Computed values

Formula	Case	Method	Remark	Distance from the film's outermost cations to the electrode's first plane [Å]	Buckling of the electrode's first plane [Å]	Bader charge of the nearer half of the electrode [e/nm²]	Mean Bader charge of the film's outermost F [e]	Mean Bader charge of the film's outermost O [e]	Greatest height of the film's F beyond its outermost cations [Å]
short-circuited Mo(110)/ZrO2(001)/Mo(110) capacitor with a polar Pca2_1 film	8 cation planes thick, bcc Mo strained to fit the film, abrupt single-domain model, polarization counted from cubic fluorite, with 1/2 F added for each outermost cation at its top interface, polarized toward the top interface, at the interface that the polarization points toward	r²SCAN+rVV10	not checked against measurements	2.78	0.34	1.82	-0.82	-1.25	0.41